tetragonal CLa2Sb2Sc2 (#139) by r²SCAN => mean Bader charge on lanthanum atoms 1.40 e, mean Bader charge on scandium atoms 1.58 e, mean Bader charge on carbon atoms -2.16 e, mean Bader charge on antimony atoms -1.91 e
monoclinic InNaO7P2 (#14) by r²SCAN => mean Bader charge on sodium atoms 0.91 e, mean Bader charge on indium atoms 2.14 e, mean Bader charge on phosphorus atoms 3.88 e, mean Bader charge on oxygen atoms -1.55 e
orthorhombic As6Ca5Sn2 (#55) by r2SCAN+rVV10 => mean Bader charge on calcium atoms 1.43 e, mean Bader charge on tin atoms 0.61 e, mean Bader charge on arsenic atoms -1.40 e
InMo4Se8 (F-43m) by r²SCAN => mean Bader charge on indium atoms 1.11 e, mean Bader charge on molybdenum atoms 1.05 e, mean Bader charge on selenium atoms -0.67 e